According to PBE+D3(BJ), the (0001) surface of Li3Bi [P63/mmc] (8.5 Å film) has a calculated band gap E_g of 0.8 eV. Experiment gives bulk Li3Bi (Fm-3m) a band gap of 0.7 eV (thermal gap). At the PBEsol level, C substituting for N (next to 4 Al) in InAlN2 [P3m1] (25% C) shows a calculated gap between the highest occupied and lowest unoccupied levels of 0.000 eV.